Computed values

## two-atom system of uncharged Tc and Hf in free space, lowest-energy electronic solution found, vs. two non-interacting atoms
scalar-relativistic PBE0 results
remark: not checked against measurements
V(r = 0.8 Å): 598.4 eV
V(r = 0.9 Å): 350.4 eV
V(r = 1 Å): 206.6 eV

## Σ29 (520)[001] symmetrical tilt grain boundary in face-centered cubic iridium
DFT-PBEsol results
remark: the same calculation in r2SCAN missed its lab check
γ$_{GB}$: 2.082 J m-2

## Ir$_{4}$Si$_{5}$ (space group #11), r²SCAN meta-GGA geometry, axes labelled c, a, b from longest to shortest
r2SCAN + spin-orbit coupling + Boltzmann transport with a constant mean free path results
remark: the same calculation in r2SCAN missed its lab check; so anisotropic that a polycrystal's value can lie far from the mean
ordinary R$_{H}$ at 295 K (low-field limit, directional average, negative if electron-like): -4.49 ×10⁻¹⁰ m³/C

## NH adsorbed on hydroxylated m-ZrO$_{2}$(-111), 4.5 bridging OH nm⁻², adsorbed as the whole molecule, 0.75 per square nanometre
r2SCAN+rVV10 results
shortest adsorbate–surface N–Zr distance: 2.23 Å
shortest adsorbate–surface N–O distance: 1.49 Å
maximum adsorption-induced N–H bond length change: -0.021 Å

## amorphous indium gallium zinc oxide with an atomic ratio of In:Ga:Zn = 2:1:1, O atom (bonded to 2 In and 1 Ga; 2.79 Å from the defect) at interstitial H (charge -1; as H on metal; nearest metals Ga at 1.8 Å, In at 2.0 Å, Zn at 2.5 Å, In at 3.1 Å and Ga at 3.2 Å)
HSE06 on r2SCAN geometries results
remark: such values missed their lab check; a learned potential made the glass; usually not the lowest form at this charge
¹⁷O quadrupolar coupling constant C_Q: 5.40 MHz

## gas-phase reaction Pt(MeCp)Me3 + HF → Pt(MeCp)Me2F + CH4
PBE0-D3(BJ) results
remark: not checked against measurements; the barrier from the reactants' complex may be much higher
ΔH‡ (298 K), one step, relative to separated reactants: 137.8 kJ mol⁻¹
ΔS‡ (298 K, 1 bar), one step, relative to separated reactants: -143 J/(mol K)

## wurtzite-structured Al$_{0.75}$Sc$_{0.25}$N(0001) thin film with zirconium (0001) top and bottom electrodes shorted together, 8 cation planes thick, ordered alloy with zigzag chains of the rarer cation, hcp Zr strained to fit the film, single domain, at the interface that the polarization points toward
r2SCAN+rVV10 results
remark: not checked against measurements; an interface reacted
Sc(film)–Zr(electrode) contacts per unit interface area: 8.4 per nm²
length of the shortest contact between scandium in the film and zirconium in the electrode: 3.11 Å
avg. contact length, film Sc to electrode Zr: 3.21 Å

## (101) face of α-cristobalite (SiO$_{2}$) bearing 4.9 single silanol groups per square nanometer, MoO2Cl2 adsorbed on a full inhibitor layer of (dimethylamino)trimethylsilane (bound by SiMe3(NMe2) + H* → SiC3H9* + C2H7N; 2.5 per nm²), less one molecule per cell,, A = 1.63 nm² per cell
r2SCAN+rVV10 results
remark: not checked against measurements
adsorption energy for molecular (undissociated) adsorption, negative if favourable: -0.77 eV

## cadmium telluride (space group #216), cleavage along the (110) plane, cleaved between atomic layers 2.32 Å apart, each surface terminated by both Cd and Te
r2SCAN+rVV10 on r2SCAN geometries results
remark: not checked against measurements
relaxed cleavage energy (sum over both faces, 1×1 cell): 0.737 J m-2
unrelaxed work of separation (both surfaces combined): 1.227 J m-2
critical stress σ$_{c}$ for rigid cleavage, estimated at the r²SCAN peak-stress opening: 7.29 GPa

## two-atom system of uncharged B and Te in free space, lowest-energy electronic solution found, vs. two non-interacting atoms
scalar-relativistic LDA results
remark: not checked against measurements
V(r = 0.15 Å): 8588.3 eV
V(r = 0.2 Å): 5040.4 eV
V(r = 0.25 Å): 3157.1 eV
V(r = 0.3 Å): 2077.3 eV
V(r = 0.35 Å): 1435.9 eV
V(r = 0.4 Å): 1035.9 eV

## clean p(2×2)-reconstructed Ge(100) surface with asymmetric dimers compared with amorphous SiO$_{2}$ bearing 4.1 OH groups per nm², initial uptake of PH3 with no inhibitor, precursor partial pressure 10 Pa
transition-state theory on HSE06-D3(BJ)//r2SCAN+rVV10 (no better than guessing on published processes) results
remark: r2SCAN+rVV10 missed its lab check on sticking probabilities; first steps on ideal surfaces, not a film's selectivity; one patch of a glass that a learned potential made; the limits are for a further step that takes 1 s or no time; the slab has a lower form; this approach missed its lab check on selectivity; uptake on bare Ge may be too low
lower limit of the log10 uptake rate ratio (bare Ge/SiO$_{2}$) at 400 °C: 11.5
lower limit of the log10 uptake rate ratio (bare Ge/SiO$_{2}$) at 500 °C: 8.4
lower limit of the log10 uptake rate ratio (bare Ge/SiO$_{2}$) at 600 °C: 6.0
log10 uptake rate ratio (bare Ge/SiO$_{2}$, 400 °C, upper bound): 20.7
log10 uptake rate ratio (bare Ge/SiO$_{2}$, 500 °C, upper bound): 19.2
log10 uptake rate ratio (bare Ge/SiO$_{2}$, 600 °C, upper bound): 17.1

## GaMe3 adsorbed on Si(100)-(2×1), with one Cl on each dimer atom, coverage 0.85 per nm², reacted: split into GaC2H6Cl (with Cl from the surface, unbound) and CH3 (on Si), 1 Ga-C bond opened
HSE06-D3//r2SCAN+rVV10 results
remark: not checked against measurements; other products may be lower
reactive adsorption energy relative to the gas-phase molecule (negative = exothermic): -1.21 eV

## TiSi$_{2}$(001) (Strukturbericht C54, clean surface), surface Ti atom (bonded to 8 Si, and to N of the adsorbate; level with the adsorbate-free surface's top heavy atom) beside intact adsorbed NF3, coverage = 0.64/nm2
RPBE ΔSCF on r2SCAN+rVV10 geometries results
remark: its lab check passed, but had no case like this; the thin slab distorts; the surface is metastable, as it has a lower form; its calibration, in a metal, may not carry over; at best metastable, as a reacted form is lower
BE(Ti 2p3/2) relative to the Fermi edge with single-line experimental calibration: 453.77 eV

## gas-phase reaction RhOI$_{2}$⁻ → RhOI + I⁻
ωB97M-V//ωB97X-D3(BJ) results
remark: not checked against measurements; unsure, as CCSD(T) disagrees
energy of dissociation at 0 K: 2.41 eV

## Pd2As (space group P-62m), r2SCAN structure
LAK results
resistivity–mean free path product for transport along a, constant-λ approximation: 14.0 ×10⁻¹⁶ Ω m²
(ρ₀λ)_c, constant mean free path: 15.9 ×10⁻¹⁶ Ω m²
ρ$_{0λ}$ from the directionally averaged conductivity in the constant-mean-free-path approximation: 14.6 ×10⁻¹⁶ Ω m²

## a single Cu adatom on W(110) with Ga in a quarter of its top layer
transition-state theory on r2SCAN+rVV10 results
remark: not checked against measurements; the added element's arrangement is assumed; the prefactor is assumed, and may be tenfold off
k$_{ex}$ per path, adatom ↔ surface atom (T = 25 °C): 0.0097 s⁻¹
k$_{ex}$ per path, adatom ↔ surface atom (T = 100 °C): 6.8 s⁻¹
k$_{ex}$ per path, adatom ↔ surface atom (T = 250 °C): 12000 s⁻¹
k$_{ex}$ per path, adatom ↔ surface atom (T = 400 °C): 770000 s⁻¹

## gaseous Ni(MeCp)⁻, triplet, anion of: (methylcyclopentadienyl)nickel
r2SCAN-D4//ωB97X-D3(BJ) results
remark: the singlet is spin-contaminated, so the true gap is probably about twice this; a ground state's spin is unsure
S–T gap E$_{singlet}$ − E$_{triplet}$ (without ZPVE): 0.16 eV

## the reactant complex of the gas-phase oxidative addition Rh(C2H4)(acac) + CH3CH2I → Rh(C2H4)(C2H5)(acac)I, singlet; acac: acetylacetonate
r2SCAN-D4//ωB97X-D3(BJ) results
remark: not checked against measurements
298 K enthalpy referenced to the isolated reactants: -111.1 kJ mol⁻¹

## bixbyite In2O3 (space group Ia-3), Be on In's site, C2-symmetric In site, charge -1, Be relaxed off the site, no free-carrier scattering, 1e20 defects/cm³
PBEsol (partly with r2SCAN force constants) + T-matrix and Boltzmann transport results
remark: the same calculation in r2SCAN missed its lab check on dopants that give free carriers; the defect's scattering is probably a little low
mean defect-induced phonon scattering rate at 0.5 THz: 0.064 ns⁻¹
mean defect-induced phonon scattering rate at 1 THz: 0.97 ns⁻¹
mean defect-induced phonon scattering rate at 1.5 THz: 5.0 ns⁻¹
mean defect-induced phonon scattering rate at 2 THz: 18 ns⁻¹
mean defect-induced phonon scattering rate at 3 THz: 70 ns⁻¹
mean defect-induced phonon scattering rate at 4 THz: 94 ns⁻¹

## silicon carbide (space group #186), interstitial H at the Si core of the Frank partial of vacancy type, 4H polytype, b = 1/4[0001], ξ along ⟨11-20⟩, faulted (0001) plane, lowest-energy core among those searched, 12.3 Å line length per defect
DFT-r2SCAN results
nearest-neighbour distance of H in the bulk, charge state +1: 1.11 Å
q_Löwdin(H), bulk, defect charge +1: 0.26 e

## polar AbA BcB configuration of parallel bilayer WS$_{2}$, anions in capital letters, lowest plane first, gate-doped equally from both sides, carrier distribution at 300 K, atoms not allowed to move
DFT (LDA) results
remark: not checked against measurements
fraction of the doped electrons in layer 1 from the bottom at n = 0.3×10¹³ cm⁻²: 0.61
fraction of the doped electrons in layer 2 from the bottom at n = 0.3×10¹³ cm⁻²: 0.39
fraction of the doped electrons in layer 1 from the bottom at n = 1×10¹³ cm⁻²: 0.60
fraction of the doped electrons in layer 2 from the bottom at n = 1×10¹³ cm⁻²: 0.40
fraction of the doped electrons in layer 1 from the bottom at n = 3×10¹³ cm⁻²: 0.58
fraction of the doped electrons in layer 2 from the bottom at n = 3×10¹³ cm⁻²: 0.42

## gaseous SiCl2(NMe3), name: dichloro(trimethylamine)silicon
ωB97M-V//ωB97X-D3(BJ) results
energy of the optimised cation relative to the vertically ionised molecule: -0.79 eV

## gaseous SnMe2F, name: fluorodimethyltin
B2GP-PLYP-D3(BJ)//ωB97X-D3(BJ) results
remark: not checked against measurements
vertical ionization energy: 8.03 eV
adiabatic IP: 7.05 eV
EA_v: 1.48 eV
AEA: 2.12 eV
negative-ion vertical detachment energy: 2.49 eV

## perovskite SrTiO$_{3}$ supercell of 4 formula units with 1 Ti replaced by Al and 1 H added interstitially, zero-stress geometry in P1, lowest-energy atomic arrangement found, axes chosen so that a$_{pc}$ ≤ b$_{pc}$ ≤ c$_{pc}$
DFT (LDA) results
remark: the same calculation in r2SCAN+rVV10 missed its lab check; the cell is polar, so this may be a frozen ferroelectric's response; omits the quantum motion that keeps real SrTiO3 non-polar
frequency of the soft mode polarized along a: 118 cm^-1
soft-mode frequency (E ∥ b): 78 cm^-1
polar soft-mode frequency ω$_{SM}$ along c: 126 cm^-1
fractional soft-mode contribution to ε$_{ion}$ along a: 0.10
proportion of the ionic dielectric response along b arising from the soft phonon: 0.82
soft-mode fraction of the ionic dielectric tensor component ε$_{ion}$,cc: 0.17